DFT results

| formula | space group | method | maximum atom-resolved spin moment [μ_B] |
|---|---|---|---|
| Li₅Co₂Mn₅O₁₂ | C2, no. 5 | r²SCAN | 4.320 |